Calculated properties

Calculations on a regular As-As bond with added H and F near the interface of Al2O3 on As-terminated In0.5Ga0.5As(001) (distance from interface 1 1.2 Å, within In$_{0.5}$Ga$_{0.5}$As, upper (001) face ending in As and adjoining Al$_2$O$_3$) with TASK (remark: one site in one model; one charge is only metastable; includes a wider rearrangement of the stack; the same calculation in HSE06 missed its lab check) yield an E$_t$ − E$_v$ (+1/0), In$_{0.5}$Ga$_{0.5}$As of -0.44 eV and an E$_t$ − E$_v$ (0/-2), In$_{0.5}$Ga$_{0.5}$As of 1.12 eV.